With WC, we obtain for Sr$_2$Pb in Fm-3m, No. 225 a hole mass (harmonic mean over directions) of 0.433 m_e, a shear modulus (Hill average) of 15.41 GPa, a Young's modulus (Hill average) of 38.39 GPa, an elastic constant C11 of 52.09 GPa and an elastic constant C12 of 11.64 GPa.
Calculations on MgCd$_2$S$_3$ in P3m1, No. 156 with WC yield a hole mass (harmonic mean over directions) of 0.392 m_e.